Simulation summary

formula	symmetry	case	theory	result
V-Ni compound VNi7	#187	neutral missing Ni atom (site 1 of 3), 24-atom supercell, Ni-rich conditions	MACE-MPA-0 (machine-learned potential)	E_form 1.59 eV
Mg4Zn4Te3Se5	P1	-	PET-OMat-S+D3(BJ) (machine-learned potential)	Hill shear modulus 17.80 GPa; E_Hill 47.68 GPa; highest zone-center phonon frequency of the computed cell 309.2 cm⁻¹; mixing enthalpy with respect to Pm MgZnTe2 and Pm MgZnSe2 11.73 meV per atom; Poisson's ratio (Hill) 0.339; v_L (polycrystal) 4.053 km s⁻¹
HfSbTe	#71	(100) slab, film thickness 9.6 Å	r2SCAN	average DOS within approximately ±0.2 eV of the Fermi level 0.250 states/eV per atom
Mg-Zr-Sn compound MgZr6Sn	#187	Ta substitutional on Zr (site 1 of 2), on 1 of 18 sublattice sites	HSE06	average DOS within approximately ±0.4 eV of the Fermi level 0.502 states/eV per atom